DFT results

Ir (Fm-3m), cleavage on the (211) plane, cut between atomic planes 0.78 Å apart by DFT (r2SCAN) => traction at a rigid opening displacement of 1.4 Å 22.4 GPa, traction at a rigid opening displacement of 1.9 Å 13.4 GPa, traction at a rigid opening displacement of 2.6 Å 5.62 GPa, traction at a rigid opening displacement of 3.6 Å 1.40 GPa
Mo (Im-3m), cleavage on the (111) plane, cut between atomic planes 0.91 Å apart by DFT (r2SCAN) => traction at a rigid opening displacement of 0.15 Å 19.9 GPa, traction at a rigid opening displacement of 0.3 Å 32.3 GPa, traction at a rigid opening displacement of 0.45 Å 39.3 GPa, traction at a rigid opening displacement of 0.6 Å 42.3 GPa, traction at a rigid opening displacement of 0.67 Å 42.6 GPa, traction at a rigid opening displacement of 0.8 Å 41.7 GPa
vanadium trialuminide (VAl₃) (#139), cleavage along the (001) plane, D022 structure, cut between atomic planes 2.06 Å apart, with Al outermost on one side and V and Al on the other by DFT (r2SCAN) (remark: r2SCAN probably overstates the clean faces' magnetism) => traction at a rigid opening displacement of 0.15 Å 14.1 GPa, traction at a rigid opening displacement of 0.3 Å 23.0 GPa, traction at a rigid opening displacement of 0.45 Å 27.0 GPa, traction at a rigid opening displacement of 0.6 Å 28.6 GPa, traction at a rigid opening displacement of 0.64 Å 28.6 GPa, traction at a rigid opening displacement of 0.8 Å 27.6 GPa
cobalt (Co) (#194), brittle cleavage along a (0001) sheet of Ga solutes occupying Co lattice sites, Ga coverage 4.78 atoms nm⁻² or 1 per 4 primitive 1×1 cells, no net cell charge, cleavage through a 1.98 Å interlayer gap by DFT (PBEsol) => traction at a rigid opening displacement of 2.2 Å 5.10 GPa
Al (Fm-3m), cleavage through a sheet of Cr on Al sites in the (111) plane, 3.63 Cr per nm² or 1 per 4 primitive cells of the plane, neutral cell, cut between atomic planes 2.30 Å apart by DFT (r2SCAN) => traction at a rigid opening displacement of 0.25 Å 11.7 GPa, traction at a rigid opening displacement of 0.45 Å 14.5 GPa, traction at a rigid opening displacement of 0.5 Å 14.6 GPa, traction at a rigid opening displacement of 0.65 Å 13.9 GPa, traction at a rigid opening displacement of 0.9 Å 11.1 GPa, traction at a rigid opening displacement of 1.4 Å 6.31 GPa
copper (Cu) (#225), brittle cleavage along a (111) sheet of Y solutes occupying Cu lattice sites, Y coverage 4.52 atoms nm⁻² or 1 per 4 primitive 1×1 cells, no net cell charge, cleavage through a 2.06 Å interlayer gap by DFT (r2SCAN) => traction at a rigid opening displacement of 0.25 Å 8.12 GPa, traction at a rigid opening displacement of 0.45 Å 10.3 GPa, traction at a rigid opening displacement of 0.58 Å 10.5 GPa, traction at a rigid opening displacement of 0.65 Å 10.5 GPa, traction at a rigid opening displacement of 0.9 Å 9.71 GPa, traction at a rigid opening displacement of 1.4 Å 7.24 GPa
silicon (Si) (#227), brittle cleavage along a (111) sheet of Be solutes occupying Si lattice sites, Be coverage 1.95 atoms nm⁻² or 1 per 4 primitive 1×1 cells, no net cell charge, cleavage through a 2.36 Å interlayer gap by DFT (r2SCAN) => traction at a rigid opening displacement of 2.2 Å 2.40 GPa
BN (P63/mmc), cleavage on the (0001) plane, layered hexagonal structure, cut between atomic planes 3.26 Å apart, with B and N outermost on both sides by r2SCAN+rVV10 => traction at a rigid opening displacement of 0.15 Å 1.34 GPa, traction at a rigid opening displacement of 0.3 Å 2.02 GPa, traction at a rigid opening displacement of 0.45 Å 2.33 GPa, traction at a rigid opening displacement of 0.55 Å 2.36 GPa, traction at a rigid opening displacement of 0.6 Å 2.36 GPa, traction at a rigid opening displacement of 0.8 Å 2.23 GPa
aluminum nitride (AlN) (#186), cleavage along the (101̄0) plane, wurtzite phase, interplanar distance 1.79 Å at the cut, each surface terminated by Al and N by DFT (r2SCAN) => traction at a rigid opening displacement of 1.4 Å 19.7 GPa, traction at a rigid opening displacement of 1.9 Å 9.71 GPa, traction at a rigid opening displacement of 2.6 Å 3.53 GPa, traction at a rigid opening displacement of 3.6 Å 0.87 GPa
silver (Ag) (#225), brittle cleavage along a (111) sheet of Ge solutes occupying Ag lattice sites, Ge coverage 3.42 atoms nm⁻² or 1 per 4 primitive 1×1 cells, no net cell charge, cleavage through a 2.37 Å interlayer gap by DFT (r2SCAN) => traction at a rigid opening displacement of 2.2 Å 2.36 GPa
C (Fd-3m), cleavage on the (111) plane, cut between atomic planes 1.54 Å apart by DFT (r2SCAN) => traction at a rigid opening displacement of 0.15 Å 71.9 GPa, traction at a rigid opening displacement of 0.3 Å 99.8 GPa, traction at a rigid opening displacement of 0.45 Å 106.8 GPa, traction at a rigid opening displacement of 0.6 Å 103.9 GPa, traction at a rigid opening displacement of 0.8 Å 93.3 GPa, traction at a rigid opening displacement of 1.05 Å 59.7 GPa
nickel disilicide (NiSi₂) (#225), cleavage along the (111) plane, CaF2-type, interlayer spacing 1.55 Å at the cut, Si termination on both faces by DFT (r2SCAN) => traction at a rigid opening displacement of 0.15 Å 17.1 GPa, traction at a rigid opening displacement of 0.3 Å 23.6 GPa, traction at a rigid opening displacement of 0.39 Å 24.7 GPa, traction at a rigid opening displacement of 0.45 Å 24.1 GPa, traction at a rigid opening displacement of 0.6 Å 20.7 GPa, traction at a rigid opening displacement of 0.8 Å 15.4 GPa
titanium carbide (TiC) (#225), cleavage along the (111) plane, interlayer spacing 1.25 Å at the cut, C termination on one face and Ti on the other by DFT (r2SCAN) (remark: r2SCAN probably overstates the clean faces' magnetism) => traction at a rigid opening displacement of 1.05 Å 68.6 GPa, traction at a rigid opening displacement of 1.4 Å 49.9 GPa, traction at a rigid opening displacement of 1.9 Å 24.6 GPa, traction at a rigid opening displacement of 2.6 Å 6.56 GPa, traction at a rigid opening displacement of 3.6 Å 1.69 GPa
Ru (P63/mmc), cleavage through a sheet of interstitial C in the (0001) plane, 3.95 C per nm² or 1 per 4 primitive cells of the plane, neutral cell, cut between atomic planes 2.13 Å apart by DFT (r2SCAN) => traction at a rigid opening displacement of 2.2 Å 5.21 GPa
silicon carbide (SiC) (#186), cleavage along the (101̄1) plane, 4H polytype, cleaved between atomic layers 0.48 Å apart, giving one Si-terminated and one C-terminated surface by DFT (r2SCAN) => traction at a rigid opening displacement of 1.4 Å 29.3 GPa, traction at a rigid opening displacement of 1.9 Å 8.18 GPa, traction at a rigid opening displacement of 2.6 Å 2.29 GPa, traction at a rigid opening displacement of 3.6 Å 0.43 GPa
magnesium oxide (MgO) (#225), cleavage along the (211) plane, interlayer spacing 0.86 Å at the cut, mixed Mg/O termination on both faces by DFT (r2SCAN) => traction at a rigid opening displacement of 1.05 Å 45.1 GPa, traction at a rigid opening displacement of 1.4 Å 36.5 GPa, traction at a rigid opening displacement of 1.9 Å 24.0 GPa, traction at a rigid opening displacement of 2.6 Å 8.36 GPa, traction at a rigid opening displacement of 3.6 Å 1.92 GPa
ruthenium aluminide (RuAl) (#221), cleavage along the (210) plane, interlayer spacing 0.67 Å at the cut, Ru termination on one face and Al on the other by DFT (r2SCAN) (remark: r2SCAN probably overstates the clean faces' magnetism) => traction at a rigid opening displacement of 1.4 Å 21.3 GPa, traction at a rigid opening displacement of 1.9 Å 12.3 GPa, traction at a rigid opening displacement of 2.6 Å 5.47 GPa, traction at a rigid opening displacement of 3.6 Å 1.54 GPa
titanium disilicide (TiSi₂) (#70), cleavage along the (100) plane, C54 cell with b < a < c, bulk interplanar distance d = 0.62 Å at the cut, Si top layer on both cleavage surfaces by DFT (r2SCAN) (remark: r2SCAN probably overstates the clean faces' magnetism) => traction at a rigid opening displacement of 1.05 Å 23.7 GPa, traction at a rigid opening displacement of 1.4 Å 17.6 GPa, traction at a rigid opening displacement of 1.9 Å 8.72 GPa, traction at a rigid opening displacement of 2.6 Å 2.50 GPa, traction at a rigid opening displacement of 3.6 Å 0.75 GPa